DFT results

According to r2SCAN+rVV10, the reaction OH* + Hacac → acac* + H2O (Hacac = acetylacetone (enol)) on amorphous SiO$_2$ surface with an OH density of 4.1 nm⁻² (1.45 nm² periodic slab model) (remark: one patch of a glass that a learned potential made; the slab has a lower form) has a q$_B$(reacting Si, TS) from Bader charge analysis of 3.35 e and a q$_B$(reacting H, TS) from Bader charge analysis of 0.68 e.